DFT results

DFT (r2SCAN) run on Fe13Si2 (space group P-1) finished: formation energy = -0.1 eV/atom
DFT (r2SCAN) run on MgFe₂Ni₃Sb₃ (space group #119) finished: formation energy = -0.2 eV/atom
r2SCAN+U run on NiAu₂ZrO₄ (space group #123) finished: formation energy = -1.5 eV/atom
r2SCANh run on cubic CaTiO₃ finished: formation energy = -3.4 eV/atom; vs measured: CaTiO3 (Pnma): formation enthalpy -397.4 kcal/mol
r2SCAN+rVV10 run on Ni2GeTe5 (space group P63/mmc) finished: formation energy = -0.1 eV/atom
DFT (r2SCAN) run on Ag₅(BF₄)₂F₄ (space group #2) finished: formation energy = -2.0 eV/atom
DFT (r2SCAN) run on MgGa₂GeO₆ (space group #166) finished: formation energy = -2.0 eV/atom
DFT (r2SCAN) run on TaV₂In (space group #63) finished: formation energy = -0.1 eV/atom
r2SCAN+U run on La3Mg4Sb5O21 (space group C2) finished: formation energy = -2.6 eV/atom
DFT (r2SCAN) run on YMgRh2IrZn (space group P3m1) finished: formation energy = -0.5 eV/atom
r2SCAN+rVV10 run on Ag₃ScZrTe₅ (space group #160) finished: formation energy = -0.6 eV/atom
DFT (r2SCAN) run on MnFeGe₂ (space group #31) finished: formation energy = 0.0 eV/atom
DFT (r2SCAN) run on Zn₂MoO₅ (space group #11) finished: formation energy = -1.8 eV/atom
DFT (r2SCAN) run on MgNb (space group #129) finished: formation energy = 0.1 eV/atom
DFT (r2SCAN) run on TiTa₂AgZnSn₂Ge (space group #129) finished: formation energy = -0.1 eV/atom
r2SCAN+rVV10 run on PdIn₂GeTe₅ (space group #156) finished: formation energy = -0.3 eV/atom
DFT (r2SCAN) run on RuIrSn₆ (space group #2) finished: formation energy = -0.1 eV/atom
DFT (r2SCAN) run on LaSc₃O₆ (space group #194) finished: formation energy = -3.6 eV/atom
DFT (r2SCAN) run on Fe₃CuAl₄ (space group #139) finished: formation energy = -0.2 eV/atom
revTPSS run on TiFeRhGa (space group #216) finished: formation energy = -0.7 eV/atom
r2SCAN+rVV10 run on Zn₂PdIrS₅ (space group #5) finished: formation energy = -0.6 eV/atom
r2SCAN+rVV10 run on ZrCoNi₂P (space group #59) finished: formation energy = -0.7 eV/atom
DFT (r2SCAN) run on NbCr₂C₂ (space group #63) finished: formation energy = -0.1 eV/atom
r2SCAN+rVV10 run on Pb3Zn2S4 (space group R-3m) finished: formation energy = -0.5 eV/atom
r2SCAN+rVV10 run on MgSb2S4 (space group Pnma) finished: formation energy = -0.7 eV/atom
r2SCAN+rVV10 run on ScWP₂ (space group #2) finished: formation energy = -0.9 eV/atom
DFT (r2SCAN) run on cubic Cr₃B₇O₁₃Br boracite finished: formation energy = -2.4 eV/atom
DFT (r2SCAN) run on Li₂Zr₂TaN₅ (space group #5) finished: formation energy = -1.5 eV/atom
DFT (r2SCAN) run on Sr₂Mg₃S₅ (space group #58) finished: formation energy = -1.8 eV/atom
r2SCAN+U run on Co₅AsO₈ (space group #166) finished: formation energy = -1.3 eV/atom
r2SCAN+U+rVV10 run on Bi₂CoO₅ (space group #26) finished: formation energy = -1.2 eV/atom
r2SCAN+rVV10 run on skutterudite IrAs₃ finished: formation energy = -0.5 eV/atom